First-principles data

compound & symmetry & system & method & remark & result \\
\hline
half-Heusler MgPtSn & - & - & PET-OMAD-S (machine-learned potential) & - & lowest zone-centre optic mode frequency (negative when imaginary) 142.2 cm-1 \\
trigonal Y2Se2Te & P-3m1, trigonal & same cell size and shape as Y2S2Te & MACE-MPA-0 (machine-learned potential) & - & lowest zone-centre optic mode frequency (negative when imaginary) 78.55 cm-1 \\
tetragonal Cd5OTe4 & I-4m2, tetragonal & - & PET-OMAD-S (machine-learned potential) & - & lowest zone-centre optic mode frequency (negative when imaginary) 18.15 cm-1; lattice thermal conductivity at room temperature, averaged over x, y and z 0.935 W/(m K); phonon thermal conductivity perpendicular to the c-axis at room temperature 1.156 W/(m K); average κL at room temperature (isotopically pure) 0.939 W/(m K) \\
Sr2Au3Si & R-3m & - & DFT-PBEsol & - & lowest zone-centre optic mode frequency (negative when imaginary) 39.49 cm-1 \\
orthorhombic NiInSn & Ima2, orthorhombic & - & DFT-HSE06 & - & lowest zone-centre optic mode frequency (negative when imaginary) 92.00 cm-1 \\
tetragonal InAl2As3 & I-4m2, tetragonal & same cell size and shape as InAl2P3 & DFT-PBEsol & - & lowest zone-centre optic mode frequency (negative when imaginary) 41.86 cm-1 \\
hexagonal TiCoGe & P-62m, hexagonal & biaxially strained by +2.4% in the (0001) plane & DFT-r2SCAN & doubtful: the result may have an error that comes from the set-up or the analysis & lowest zone-centre optic mode frequency (negative when imaginary) -154.5 cm-1 \\
RbCd2BO3BrCl & R3 & - & DFT-r2SCAN & - & lowest zone-centre optic mode frequency (negative when imaginary) 23.90 cm-1 \\
CdInAsS & R3m & on the lattice of CdInPS & DFT-r2SCAN & - & lowest zone-centre optic mode frequency (negative when imaginary) 37.31 cm-1 \\
ScNaTe2 & R3m & - & DFT-PBEsol & - & lowest zone-centre optic mode frequency (negative when imaginary) 69.10 cm-1 \\
rhombohedral Na2Li2CaP2 & R-3m, rhombohedral & - & DFT-HSE06 & - & lowest zone-centre optic mode frequency (negative when imaginary) 132.5 cm-1 \\
Li4AgCl5 & R3m & - & DFT-PBEsol & - & lowest zone-centre optic mode frequency (negative when imaginary) 20.94 cm-1; relative permittivity εr (electronic contribution, averaged over directions) 2.807; directionally averaged long-wavelength refractive index 1.675; birefringence Δn (ne − no) -0.008 \\
SrThF6 & R-3 & - & SG4 & - & lowest zone-centre optic mode frequency (negative when imaginary) 39.55 cm-1 \\
monoclinic ordered Sc0.6Ga0.4N & C2/m, monoclinic & - & DFT-r2SCAN & - & lowest zone-centre optic mode frequency (negative when imaginary) 89.34 cm-1 \\
tetragonal Cu2IrHg & P4/mmm, tetragonal & - & DFT-HSE06 & - & lowest zone-centre optic mode frequency (negative when imaginary) 99.24 cm-1 \\
rhombohedral ordered In0.5Al0.5P0.75As0.25 & R3m, rhombohedral & - & DFT (LDA) & - & lowest zone-centre optic mode frequency (negative when imaginary) 40.24 cm-1 \\